Computed values

Calculations on Sn3Pt2S8Se2 in P3m1 (uniaxial [11-20] strain of -1.5%, laterally clamped) with r2SCAN+D3(BJ) yield a mean nearest-neighbour (NN) spacing of 2.504 Å, a shortest bond length from Pt to its first coordination sphere of 2.399 Å and a d_max from Pt to its first coordination shell of 2.485 Å.

Calculations on HfO2 in P42/nmc (-3.6% biaxial strain in the (001) plane, other dimensions held) with r2SCAN yield a mean nearest-neighbour (NN) spacing of 2.020 Å, a shortest bond length from O to its first coordination sphere of 2.020 Å and a d_max from O to its first coordination shell of 2.020 Å.

With r2SCAN, we obtain for rhombohedral Ca3SiO5 (uniaxial [0001] strain of +1%, laterally clamped) a mean nearest-neighbour (NN) spacing of 1.956 Å, a shortest bond length from Si to its first coordination sphere of 1.623 Å and a d_max from Si to its first coordination shell of 1.660 Å.

With r2SCAN, we obtain for Ba2Pb2As2O in I4/mmm (keeping the Ba2Ca2As2O lattice) a mean nearest-neighbour (NN) spacing of 2.750 Å and a mean distance d_avg of the 2 nearest atoms from the Pb site of 2.356 Å.

With r2SCAN, we obtain for W2GaP in P4mm (keeping the W2SiP lattice) a mean nearest-neighbour (NN) spacing of 2.549 Å and a mean distance d_avg of the 9 nearest atoms from the Ga site of 2.631 Å.

With PBEsol, we obtain for CuCrO2 in Cmcm (uniaxial [100] strain of +3%, laterally clamped) a mean nearest-neighbour (NN) spacing of 1.877 Å, a shortest bond length from Cu to its first coordination sphere of 1.844 Å and a d_max from Cu to its first coordination shell of 1.844 Å.

With r2SCAN, we obtain for Nb4PdAg in Cmmm (keeping the Zr4PdAg lattice) a mean nearest-neighbour (NN) spacing of 3.011 Å and a mean distance d_avg of the 12 nearest atoms from the Nb site of 3.094 Å.

Calculations on CuGaSn in F-43m (on the lattice of NiGaSn) with r2SCAN yield a mean nearest-neighbour (NN) spacing of 2.560 Å and a mean distance d_avg of the 8 nearest atoms from the Cu site of 2.560 Å.